Simulation summary

As4GeS8 (F-43m) (at 1.5 GPa) was studied in DFT-PBEsol, where its mean atomic volume equals 21 Å^3/atom.

Within rVV10, C₁₂H₁₂N₂Se₂ (P-1) is found to have an electron effective mass of 1.70 mₑ.